formula; case; theory; remark; result
V_O in a-In-Ga-Zn-O (In:Ga:Zn = 3:1:1); N = 168 atoms, sample 7; HSE06 (relaxed in HSE06) + transition-state theory with r2SCAN prefactors; "a learned potential made the glass; not checked against measurements; corrected for the glass's own relaxation"; log10 of the defect diffusion coefficient in cm²/s at 300 °C, with the Fermi level at the CBM and trapping at charge 0 -8.8
V_O in a-In-Ga-O (In:Ga = 1:2); N = 180 atoms, sample 1; HISS + transition-state theory with r2SCAN prefactors; "a learned potential made the glass; not checked against measurements; a lower path may be missing"; "log10 of the defect diffusion coefficient in cm²/s at 100 °C, with the Fermi level at the CBM and trapping at charge 0 -21.9; log10 of the defect diffusion coefficient in cm²/s at 200 °C, with the Fermi level at the CBM and trapping at charge 0 -17.2; log10 of the defect diffusion coefficient in cm²/s at 300 °C, with the Fermi level at the CBM and trapping at charge 0 -14.1; log10 of the defect diffusion coefficient in cm²/s at 400 °C, with the Fermi level at the CBM and trapping at charge 0 -12.0"
V_O in a-In-Zn-O (In:Zn = 2:1); N = 168 atoms, sample 6; HISS + transition-state theory with r2SCAN prefactors; "a learned potential made the glass; not checked against measurements"; "defect diffusivity at 100 °C in charge state +2, as log10(D in cm²/s) -15.2; defect diffusivity at 200 °C in charge state +2, as log10(D in cm²/s) -12.3; defect diffusivity at 300 °C in charge state +2, as log10(D in cm²/s) -10.4; defect diffusivity at 400 °C in charge state +2, as log10(D in cm²/s) -9.1"
an O vacancy in amorphous In-Ga oxide (In:Ga = 3:1); 180-atom sample no. 4; r2SCAN + transition-state theory; "a learned potential made the glass; not checked against measurements; corrected for the glass's own relaxation; a lower path may be missing"; "defect diffusivity at 100 °C in charge state +2, as log10(D in cm²/s) -19.7; defect diffusivity at 200 °C in charge state +2, as log10(D in cm²/s) -15.8; defect diffusivity at 300 °C in charge state +2, as log10(D in cm²/s) -13.4; defect diffusivity at 400 °C in charge state +2, as log10(D in cm²/s) -11.7"
V_O in a-In-Ga-Zn-O (In:Ga:Zn = 4:2:3); N = 168 atoms, sample 1; HSE06 (relaxed in HSE06) + transition-state theory with r2SCAN prefactors; "a learned potential made the glass; not checked against measurements"; "defect diffusivity at 100 °C in charge state +2, as log10(D in cm²/s) -21.4; defect diffusivity at 200 °C in charge state +2, as log10(D in cm²/s) -16.9; defect diffusivity at 300 °C in charge state +2, as log10(D in cm²/s) -14.1; defect diffusivity at 400 °C in charge state +2, as log10(D in cm²/s) -12.1"
interstitial H in amorphous Ga-Zn oxide (Ga:Zn = 1:1); 162-atom sample no. 3; r2SCAN + transition-state theory; "a learned potential made the glass; the activation energy is too high, to judge by measurements"; "defect diffusivity at 100 °C in charge state +1, as log10(D in cm²/s) -17.6; defect diffusivity at 200 °C in charge state +1, as log10(D in cm²/s) -13.9; defect diffusivity at 300 °C in charge state +1, as log10(D in cm²/s) -11.6; defect diffusivity at 400 °C in charge state +1, as log10(D in cm²/s) -9.9"
an O vacancy in amorphous InGaZnO4 of low density (5.24 g/cm³); 168-atom sample no. 5; HISS + transition-state theory with r2SCAN prefactors; "a learned potential made the glass; not checked against measurements; the highest saddle's energy is only estimated; corrected for the glass's own relaxation"; "defect diffusivity at 100 °C in charge state +2, as log10(D in cm²/s) -30.2; defect diffusivity at 200 °C in charge state +2, as log10(D in cm²/s) -23.8; defect diffusivity at 300 °C in charge state +2, as log10(D in cm²/s) -19.6; defect diffusivity at 400 °C in charge state +2, as log10(D in cm²/s) -16.7"
an O vacancy in amorphous In-Ga oxide (In:Ga = 1:5); 180-atom sample no. 6; HSE06 + transition-state theory with r2SCAN prefactors; "a learned potential made the glass; not checked against measurements; corrected for the glass's own relaxation"; "defect diffusivity at 100 °C in charge state +2, as log10(D in cm²/s) -27.2; defect diffusivity at 200 °C in charge state +2, as log10(D in cm²/s) -21.6; defect diffusivity at 300 °C in charge state +2, as log10(D in cm²/s) -18.0; defect diffusivity at 400 °C in charge state +2, as log10(D in cm²/s) -15.4"
hydrogen interstitial defect in amorphous In-Ga-Zn oxide of metal composition In:Ga:Zn = 10:1:1; N = 177 atoms, sample 4; HISS + transition-state theory with r2SCAN prefactors; "a learned potential made the glass; the activation energy is too high, to judge by measurements"; "defect diffusivity at 100 °C in charge state +1, as log10(D in cm²/s) -23.1; defect diffusivity at 200 °C in charge state +1, as log10(D in cm²/s) -18.7; defect diffusivity at 300 °C in charge state +1, as log10(D in cm²/s) -15.9; defect diffusivity at 400 °C in charge state +1, as log10(D in cm²/s) -13.8"
V_O in a-In-Ga-Zn-O (In:Ga:Zn = 1:1:2); N = 162 atoms, sample 6; HSE06 + transition-state theory with r2SCAN prefactors; "a learned potential made the glass; not checked against measurements"; "log10 of the defect diffusion coefficient in cm²/s at 100 °C, with the Fermi level at the CBM and trapping at charge 0 -15.9; log10 of the defect diffusion coefficient in cm²/s at 200 °C, with the Fermi level at the CBM and trapping at charge 0 -12.9; log10 of the defect diffusion coefficient in cm²/s at 300 °C, with the Fermi level at the CBM and trapping at charge 0 -10.9; log10 of the defect diffusion coefficient in cm²/s at 400 °C, with the Fermi level at the CBM and trapping at charge 0 -9.6"
V_O in a-Ga-Zn-O (Ga:Zn = 1:2); N = 156 atoms, sample 2; r2SCAN + transition-state theory; "a learned potential made the glass; not checked against measurements; corrected for the glass's own relaxation"; "defect diffusivity at 100 °C in charge state +2, as log10(D in cm²/s) -26.3; defect diffusivity at 200 °C in charge state +2, as log10(D in cm²/s) -21.2; defect diffusivity at 300 °C in charge state +2, as log10(D in cm²/s) -17.9; defect diffusivity at 400 °C in charge state +2, as log10(D in cm²/s) -15.5"
V_O in a-Ga-Zn-O (Ga:Zn = 1:5); N = 150 atoms, sample 1; HISS + transition-state theory with r2SCAN prefactors; "a learned potential made the glass; not checked against measurements"; "defect diffusivity at 100 °C in charge state +2, as log10(D in cm²/s) -21.8; defect diffusivity at 200 °C in charge state +2, as log10(D in cm²/s) -17.5; defect diffusivity at 300 °C in charge state +2, as log10(D in cm²/s) -14.8; defect diffusivity at 400 °C in charge state +2, as log10(D in cm²/s) -12.8"
hydrogen interstitial defect in amorphous In-Ga-Zn oxide of metal composition In:Ga:Zn = 2:1:3; N = 162 atoms, sample 2; HISS + transition-state theory with r2SCAN prefactors; "a learned potential made the glass; the activation energy is too high, to judge by measurements"; "defect diffusivity at 100 °C in charge state +1, as log10(D in cm²/s) -16.3; defect diffusivity at 200 °C in charge state +1, as log10(D in cm²/s) -13.0; defect diffusivity at 300 °C in charge state +1, as log10(D in cm²/s) -10.9; defect diffusivity at 400 °C in charge state +1, as log10(D in cm²/s) -9.5"
V_O in a-In-Ga-Zn-O (In:Ga:Zn = 2:1:1); N = 171 atoms, sample 1; HSE06 + transition-state theory with r2SCAN prefactors; "a learned potential made the glass; not checked against measurements; corrected for the glass's own relaxation"; "defect diffusivity at 100 °C in charge state +2, as log10(D in cm²/s) -20.2; defect diffusivity at 200 °C in charge state +2, as log10(D in cm²/s) -16.0; defect diffusivity at 300 °C in charge state +2, as log10(D in cm²/s) -13.3; defect diffusivity at 400 °C in charge state +2, as log10(D in cm²/s) -11.4"
hydrogen interstitial defect in amorphous In-Ga-Zn oxide of metal composition In:Ga:Zn = 1:3:6; N = 154 atoms, sample 3; HISS + transition-state theory with r2SCAN prefactors; "a learned potential made the glass; the activation energy is too high, to judge by measurements"; log10 of the defect diffusion coefficient in cm²/s at 400 °C, with the Fermi level at the CBM and trapping at charge -1 -11.6
oxygen vacancy in amorphous Ga2O3; mean across samples; DD-PBE0 + transition-state theory with r2SCAN prefactors; "a learned potential made the glass; not checked against measurements"; "defect diffusivity at 100 °C in charge state +2, as log10(D in cm²/s) -25.1; defect diffusivity at 200 °C in charge state +2, as log10(D in cm²/s) -20.0; defect diffusivity at 300 °C in charge state +2, as log10(D in cm²/s) -16.7; defect diffusivity at 400 °C in charge state +2, as log10(D in cm²/s) -14.4"
hydrogen interstitial defect in amorphous In-Ga-Zn oxide of metal composition In:Ga:Zn = 1:4:1; N = 174 atoms, sample 1; r2SCAN + transition-state theory; "a learned potential made the glass; the activation energy is too high, to judge by measurements"; "defect diffusivity at 100 °C in charge state +1, as log10(D in cm²/s) -18.2; defect diffusivity at 200 °C in charge state +1, as log10(D in cm²/s) -14.8; defect diffusivity at 300 °C in charge state +1, as log10(D in cm²/s) -12.6; defect diffusivity at 400 °C in charge state +1, as log10(D in cm²/s) -11.1"
hydrogen interstitial defect in amorphous In-Ga-Zn oxide of metal composition In:Ga:Zn = 3:1:2; N = 168 atoms, sample 1; DD-PBE0 + transition-state theory with r2SCAN prefactors; "a learned potential made the glass; the activation energy is too high, to judge by measurements"; "defect diffusivity at 100 °C in charge state +1, as log10(D in cm²/s) -15.0; defect diffusivity at 200 °C in charge state +1, as log10(D in cm²/s) -12.4; defect diffusivity at 300 °C in charge state +1, as log10(D in cm²/s) -10.7; defect diffusivity at 400 °C in charge state +1, as log10(D in cm²/s) -9.5"
an O vacancy in amorphous In2O3; 180-atom sample no. 6; HSE06 + transition-state theory with r2SCAN prefactors; "a learned potential made the glass; not checked against measurements; the highest saddle's energy is only estimated; corrected for the glass's own relaxation"; "defect diffusivity at 100 °C in charge state +2, as log10(D in cm²/s) -15.9; defect diffusivity at 200 °C in charge state +2, as log10(D in cm²/s) -12.7; defect diffusivity at 300 °C in charge state +2, as log10(D in cm²/s) -10.7; defect diffusivity at 400 °C in charge state +2, as log10(D in cm²/s) -9.4"
V_O in a-In-Ga-Zn-O (In:Ga:Zn = 1:2:1); N = 171 atoms, sample 4; HSE06 + transition-state theory with r2SCAN prefactors; "a learned potential made the glass; not checked against measurements; corrected for the glass's own relaxation"; "defect diffusivity at 100 °C in charge state +2, as log10(D in cm²/s) -27.2; defect diffusivity at 200 °C in charge state +2, as log10(D in cm²/s) -21.8; defect diffusivity at 300 °C in charge state +2, as log10(D in cm²/s) -18.2; defect diffusivity at 400 °C in charge state +2, as log10(D in cm²/s) -15.7"
V_O in a-In-Ga-Zn-O (In:Ga:Zn = 4:1:1); N = 174 atoms, sample 5; r2SCAN + transition-state theory; "a learned potential made the glass; not checked against measurements; a lower path may be missing"; "defect diffusivity at 100 °C in charge state +2, as log10(D in cm²/s) -21.4; defect diffusivity at 200 °C in charge state +2, as log10(D in cm²/s) -16.8; defect diffusivity at 300 °C in charge state +2, as log10(D in cm²/s) -13.8; defect diffusivity at 400 °C in charge state +2, as log10(D in cm²/s) -11.7"
V_O in a-In-Ga-Zn-O (In:Ga:Zn = 1:1:4); N = 156 atoms, sample 2; r2SCAN + transition-state theory; "a learned potential made the glass; not checked against measurements; corrected for the glass's own relaxation"; log10 of the defect diffusion coefficient in cm²/s at 400 °C, with the Fermi level at the CBM and trapping at charge 0 -9.3
V_O in a-Ga-Zn-O (Ga:Zn = 2:1); N = 168 atoms, sample 3; HSE06 (relaxed in HSE06) + transition-state theory with r2SCAN prefactors; "a learned potential made the glass; not checked against measurements"; "defect diffusivity at 100 °C in charge state +2, as log10(D in cm²/s) -25.1; defect diffusivity at 200 °C in charge state +2, as log10(D in cm²/s) -19.8; defect diffusivity at 300 °C in charge state +2, as log10(D in cm²/s) -16.4; defect diffusivity at 400 °C in charge state +2, as log10(D in cm²/s) -14.1"
hydrogen interstitial defect in amorphous In-Ga-Zn oxide of metal composition In:Ga:Zn = 5:1:3; N = 168 atoms, sample 3; HSE06 (relaxed in HSE06) + transition-state theory with r2SCAN prefactors; "a learned potential made the glass; the activation energy is too high, to judge by measurements"; "defect diffusivity at 100 °C in charge state +1, as log10(D in cm²/s) -18.4; defect diffusivity at 200 °C in charge state +1, as log10(D in cm²/s) -14.9; defect diffusivity at 300 °C in charge state +1, as log10(D in cm²/s) -12.6; defect diffusivity at 400 °C in charge state +1, as log10(D in cm²/s) -11.1"
V_O in a-In-Zn-O (In:Zn = 1:2); N = 156 atoms, sample 6; HSE06 (relaxed in HSE06) + transition-state theory with r2SCAN prefactors; "a learned potential made the glass; not checked against measurements; the highest saddle's energy is only estimated"; log10 of the defect diffusion coefficient in cm²/s at 400 °C, with the Fermi level at the CBM and trapping at charge 0 -10.2
V_O in a-In-Ga-Zn-O (In:Ga:Zn = 1:3:2); N = 168 atoms, sample 6; r2SCAN + transition-state theory; "a learned potential made the glass; not checked against measurements"; "defect diffusivity at 100 °C in charge state +2, as log10(D in cm²/s) -26.2; defect diffusivity at 200 °C in charge state +2, as log10(D in cm²/s) -21.3; defect diffusivity at 300 °C in charge state +2, as log10(D in cm²/s) -18.1; defect diffusivity at 400 °C in charge state +2, as log10(D in cm²/s) -15.8"
interstitial H in amorphous Ga-Zn oxide (Ga:Zn = 5:1); 174-atom sample no. 2; r2SCAN + transition-state theory; "a learned potential made the glass; the activation energy is too high, to judge by measurements"; "log10 of the defect diffusion coefficient in cm²/s at 100 °C, with the Fermi level at the CBM and trapping at charge -1 -14.2; log10 of the defect diffusion coefficient in cm²/s at 200 °C, with the Fermi level at the CBM and trapping at charge -1 -11.7; log10 of the defect diffusion coefficient in cm²/s at 300 °C, with the Fermi level at the CBM and trapping at charge -1 -10.1; log10 of the defect diffusion coefficient in cm²/s at 400 °C, with the Fermi level at the CBM and trapping at charge -1 -9.0"
V_O in a-In-Ga-O (In:Ga = 2:1); N = 180 atoms, sample 3; HSE06 (relaxed in HSE06) + transition-state theory with r2SCAN prefactors; "a learned potential made the glass; not checked against measurements"; "log10 of the defect diffusion coefficient in cm²/s at 200 °C, with the Fermi level at the CBM and trapping at charge 0 -13.9; log10 of the defect diffusion coefficient in cm²/s at 300 °C, with the Fermi level at the CBM and trapping at charge 0 -11.5; log10 of the defect diffusion coefficient in cm²/s at 400 °C, with the Fermi level at the CBM and trapping at charge 0 -9.8"
V_O in a-In-Ga-Zn-O (In:Ga:Zn = 2:3:1); N = 174 atoms, sample 6; DD-PBE0 + transition-state theory with r2SCAN prefactors; "a learned potential made the glass; not checked against measurements; a lower path may be missing"; "defect diffusivity at 100 °C in charge state +2, as log10(D in cm²/s) -24.3; defect diffusivity at 200 °C in charge state +2, as log10(D in cm²/s) -19.5; defect diffusivity at 300 °C in charge state +2, as log10(D in cm²/s) -16.4; defect diffusivity at 400 °C in charge state +2, as log10(D in cm²/s) -14.1"
interstitial H in amorphous In-Ga oxide (In:Ga = 1:1); 180-atom sample no. 8; HSE06 (relaxed in HSE06) + transition-state theory with r2SCAN prefactors; "a learned potential made the glass; the activation energy is too high, to judge by measurements"; "defect diffusivity at 100 °C in charge state +1, as log10(D in cm²/s) -21.3; defect diffusivity at 200 °C in charge state +1, as log10(D in cm²/s) -16.9; defect diffusivity at 300 °C in charge state +1, as log10(D in cm²/s) -14.1; defect diffusivity at 400 °C in charge state +1, as log10(D in cm²/s) -12.1"
V_O in a-In-Ga-Zn-O (In:Ga:Zn = 2:1:2); mean across samples; HISS + transition-state theory with r2SCAN prefactors; "a learned potential made the glass; not checked against measurements"; "defect diffusivity at 100 °C in charge state +2, as log10(D in cm²/s) -22.8; defect diffusivity at 200 °C in charge state +2, as log10(D in cm²/s) -18.3; defect diffusivity at 300 °C in charge state +2, as log10(D in cm²/s) -15.3; defect diffusivity at 400 °C in charge state +2, as log10(D in cm²/s) -13.2"
hydrogen interstitial defect in amorphous In-Ga-Zn oxide of metal composition In:Ga:Zn = 2:2:1; N = 168 atoms, sample 3; HSE06 + transition-state theory with r2SCAN prefactors; "a learned potential made the glass; the activation energy is too high, to judge by measurements"; "log10 of the defect diffusion coefficient in cm²/s at 300 °C, with the Fermi level at the CBM and trapping at charge -1 -12.6; log10 of the defect diffusion coefficient in cm²/s at 400 °C, with the Fermi level at the CBM and trapping at charge -1 -11.0"